DFT results

DFT-PBEsol gives PbTiO3 (Pm-3m) (at 5 GPa) a G_Hill of 106.6 GPa, a VRH Young's modulus of 274.1 GPa, a C11 of 357.2 GPa, a C12 of 140.3 GPa and a C44 of 105.4 GPa. In the lab, PbTiO3 (P4mm) at ambient pressure shows a Young's modulus of 81 GPa (298 K). In the lab, PbTiO3 (cubic paraelectric, Pm-3m) at ambient pressure shows a C11 of 234 GPa (783 K) and a C44 of 62 GPa (783 K).

SevenNet-l3i5 (machine-learned potential) predicts that MoTi (Pm-3m) has a G_Hill of 47.04 GPa, a VRH Young's modulus of 131.3 GPa, a relative energy vs. the Cmmm polymorph of -121.1 meV atom⁻¹, a VRH Poisson's ratio of 0.396, a longitudinal wave speed c_L in a polycrystal of 6.027 km/s and a transverse wave speed c_T in a polycrystalline solid of 2.500 km/s.

PET-OMat-S (machine-learned potential) gives hexagonal O₃W (P6/mmm) a G_Hill of 110.4 GPa, a VRH Young's modulus of 272.1 GPa, a C11 of 362.2 GPa, a C12 of 84.36 GPa, a C13 of 24.74 GPa and a C33 of 541.9 GPa.

PET-OMAD-S (machine-learned potential) gives As₄InVZn₂ (I-4) a G_Hill of 16.23 GPa, a VRH Young's modulus of 44.93 GPa, a C11 of 81.82 GPa, a C12 of 58.39 GPa, a C13 of 55.79 GPa and a C33 of 79.46 GPa.

DFT-r2SCAN gives CuKNa₂O₂ (I4mm) a G_Hill of 7.29 GPa, a VRH Young's modulus of 20.72 GPa, a C11 of 79.64 GPa, a C12 of 15.15 GPa and a C13 of 36.84 GPa.

PET-OMat-S+D3(BJ) (machine-learned potential) gives ordered Sb₂Se₁.₅Te₁.₅ (P-1) a G_Hill of 18.18 GPa, a VRH Young's modulus of 45.73 GPa, a VRH Poisson's ratio of 0.257, a longitudinal wave speed c_L in a polycrystal of 2.966 km/s, a transverse wave speed c_T in a polycrystalline solid of 1.696 km/s and an elastic-constant Debye temperature T_D of 182.4 K.

DFT-PBE gives F₄GaK (I-4m2) a G_Hill of 7.45 GPa, a VRH Young's modulus of 19.64 GPa, a C11 of 36.09 GPa, a C12 of 18.88 GPa and a C13 of 8.30 GPa.

DFT-PBEsol gives GeNiTi (F-43m) (on the lattice of TiNiSn) a G_Hill of 62.61 GPa, a VRH Young's modulus of 147.9 GPa, a C11 of 144.4 GPa, a C12 of 43.73 GPa and a C44 of 72.43 GPa.

GFN1-xTB (tight binding) predicts that zincblende Si₀.₅Ge₀.₅ has a G_Hill of 39.29 GPa, a VRH Young's modulus of 100.6 GPa and a relative energy vs. the P3m1 polymorph of -2.03 meV atom⁻¹.

DFT-PBE predicts that normal spinel O₄SnZn₂ has a G_Hill of 47.05 GPa, a VRH Young's modulus of 127.8 GPa, a C11 of 182.1 GPa, a C12 of 133.6 GPa and a C44 of 73.23 GPa.

PET-OMat-S (machine-learned potential) predicts that MnZnCo4S8 (F-43m) has a G_Hill of 40.80 GPa, a VRH Young's modulus of 106.2 GPa, a C11 of 122.4 GPa, a C12 of 72.16 GPa and a C44 of 56.48 GPa.

DFT-PBEsol predicts that ordered Si₀.₅Sn₀.₅ (C2/m) has a G_Hill of 37.93 GPa, a VRH Young's modulus of 94.49 GPa, a VRH Poisson's ratio of 0.245, a Vickers hardness (empirical model) of 5.728 GPa and a longitudinal wave speed c_L in a polycrystal of 4.961 km/s.

PET-OMat-S (machine-learned potential) predicts that GeMgN₂ (P3m1) has a G_Hill of 70.91 GPa, a VRH Young's modulus of 179.0 GPa, a C11 of 227.9 GPa, a C12 of 89.87 GPa, a C13 of 52.28 GPa and a C33 of 284.0 GPa.

EAM (force field) gives Co₂Fe₅Ni₃ (P4/mmm) a G_Hill of 47.81 GPa, a VRH Young's modulus of 128.8 GPa, a C11 of 254.0 GPa, a C12 of 38.58 GPa, a C13 of 127.3 GPa and a C33 of 168.7 GPa.

PET-OMAD-S (machine-learned potential) gives Na3SbS3 (R3c) a G_Hill of 16.03 GPa, a VRH Young's modulus of 39.94 GPa, a C11 of 54.43 GPa, a C12 of 20.64 GPa, a C13 of 15.55 GPa and a C33 of 32.79 GPa.

SevenNet-l3i5 (machine-learned potential) predicts that Sn2SSe (P4/mmm) (on the lattice of Cd2SSe) has a G_Hill of 18.80 GPa, a VRH Young's modulus of 52.90 GPa, a C11 of 124.6 GPa, a C12 of 121.6 GPa, a C13 of 38.35 GPa and a C33 of 211.4 GPa.